Computed values

Task: estimate the PET-OMat-S (machine-learned potential) result for HfRuPdGa (I-4m2, No. 119).
Answer: bulk modulus 175 GPa

Task: estimate the PET-OMAD-S (machine-learned potential) result for Ir2GeSb (Pmc21).
Answer: bulk modulus 165 GPa

Task: estimate the GGA-PBEsol result for LuY2Cu (P4/mmm, No. 123).
Answer: bulk modulus 53 GPa

Q: What does GGA-PBEsol give for Mn3Pd2PtNi6 (C2/m, No. 12)?
A: The bulk modulus is 200 GPa.

Task: estimate the GGA-PBEsol result for Ti6CuRu2Zn3 (Cmmm).
Answer: bulk modulus 156 GPa

Q: What does PET-MAD-S 1.6 (machine-learned potential) give for InBPAs (Pmm2, No. 25)?
A: The bulk modulus is 90 GPa.

Q: What does PET-OMAD-S (machine-learned potential) give for Ta6PtAg (Pm-3)?
A: The bulk modulus is 206 GPa.

Task: estimate the GGA-PBEsol result for Sr2Ir3Au (R-3m, No. 166).
Answer: bulk modulus 146 GPa

Q: What does SevenNet-0 (machine-learned potential) give for Nb2Cu3 (Immm)?
A: The bulk modulus is 151 GPa.

Task: estimate the GGA-PBEsol result for Zr2TiVN4 (P3m1).
Answer: bulk modulus 278 GPa

Q: What does GGA-PBEsol give for RuAl2 (Fddd) (at 8 GPa)?
A: The bulk modulus is 214 GPa.

Q: What does GGA-PBEsol give for Au3Sn4 (C2/m, No. 12)?
A: The bulk modulus is 84 GPa.

Q: What does SevenNet-0 (machine-learned potential) give for Ta2Mo3 (I4/mmm, No. 139)?
A: The bulk modulus is 234 GPa.

Task: estimate the PET-OMat-S (machine-learned potential) result for PtCo3Al4 (P4/mmm, No. 123).
Answer: bulk modulus 178 GPa

Task: estimate the GGA-PBEsol result for In2AlP2N (Cm, No. 8).
Answer: bulk modulus 90 GPa

Q: What does PET-OMat-S (machine-learned potential) give for CaCr2As2 (P-3m1, No. 164) (remark: not the ground state)?
A: The bulk modulus is 48 GPa.